Calculated properties

| compound | symmetry | system | theory | density of states within about 0.2 eV of the Fermi level [states/eV per atom] | spin polarisation near the Fermi level [%] | largest spin moment on one atom [μB] | energy relative to the unstrained cell [meV/atom] | mean in-plane stress, positive in tension [GPa] |
|---|---|---|---|---|---|---|---|---|
| alpha-Sr2VO4 | I4/mmm | -0.75% biaxial strain in the (001) plane | r2SCAN meta-GGA | 0.246 | 95.92 | 0.996 | 1.388 | -2.296 |